First-principles data

compound & symmetry & system & method & remark & result \\
\hline
CaBiO$_2$I & Cmcm & - & r²SCAN & - & clamped-ion permittivity ε$_∞$ computed with the r2SCAN functional 4.75 \\
CdSn$_2$Cl$_6$ & R-3m & - & r2SCAN+rVV10 & - & calculated density 3.74 g/cc; formation energy ΔE$_{cp}$ relative to the most competing phases 88 meV/atom; cohesive energy 2.99 eV/atom \\
wurtzite copper(I) iodide & - & - & r2SCAN+rVV10 & - & magnetization M 0.0 Bohr magnetons per atom \\
CsCd$_4$P$_3$ & P4/mmm & - & the study of doping limits (r2SCAN+rVV10, against HSE06's band edges) & - & E$_{CBM}$ − E$_{pin}$ for n-type doping 0.17 eV; Fermi-level limit for hole doping, measured upward from the top of the valence band -0.12 eV \\
LaNi$_2$Si$_2$ & I4/mmm & (1 0 3)-oriented surface, non-spin-polarized & r²SCAN & - & E$_{vac}$ − E$_F$ 3.8 eV \\
ThZrIr2Sb2 & Pmn21 & (010) surface & HSE06, with the vacuum from r2SCAN+rVV10 & - & HSE06-calculated ionization energy (IE) 3.60 eV; electron affinity χ calculated with HSE06 1.99 eV \\
RuAl with 2% Sn substituted for Al & - & - & PBE & - & APB energy on the glide plane 705 mJ/m²; cross-slip plane antiphase boundary energy 982 mJ/m²; lattice parameter change on solute addition 0.340 %; energy change upon site exchange 2.33 eV \\
tris(dimethylamino)methylsilane at 250 °C & - & - & B3LYP-D3(BJ) energies with OrbMol vibrations in transition-state theory & - & common logarithm of the selectivity for the oxide surface 9.98 \\
BaGe$_2$ (barium digermanide) & P6/mmm & (1 1 1)-oriented surface & r2SCAN+rVV10 & - & E$_{vac}$ − E$_F$ 3.3 eV \\
Mg$_4$TeSe$_2$S & P-4m2 & - & HSE06 & - & theoretical VBM–CBM gap 2.9 eV \\
defect chalcopyrite cadmium thiogallate & I-4 & - & PBEsol & - & magnetization M 0.0 Bohr magnetons per atom \\
monoclinic Tb2ErNi2 & C2/m, no. 12 & - & r²SCAN & 4f moments left out & magnetization M 0.0 Bohr magnetons per atom \\
TaSbAs & P4/nmm & - & r²SCAN & - & mean atomic volume 20 Å³ per atom \\
TlPb$_2$O$_2$Br$_3$ & C2/m & - & DD-r2SCANH with spin-orbit coupling & - & DD-r²SCANH E$_g$(min. direct) − E$_g$(fundamental) 0.23 eV \\
Ba$_2$PdPt$_2$ & Cmce & - & r²SCAN & - & formation energy ΔE$_{cp}$ relative to the most competing phases -2 meV/atom; electronic DOS g(E$_F$) 0.25 per eV per atom \\
Ga$_{14}$In$_{22}$N$_{36}$:Ca (thickness 700 nm, background doping 2.5e17 cm⁻³) & - & - & drift-diffusion with HSE06 capture coefficients and PBE+U band edges corrected to HSE06 & - & open-circuit voltage 0.899 V; PV efficiency 6.17 % \\